atomic I adsorbed on Ru(0001) precovered with 1.3 cod per nm² (1.59 nm² cell, cod: 1,5-cyclooctadiene) was studied in optB88-vdW//rev-vdW-DF2 (remark: the same calculation in rev-vdW-DF2 missed its lab check on clean surfaces; the clean surface's cell may differ in width), where its change in adsorption energy relative to the clean surface (positive = weaker binding) equals 0.02 eV.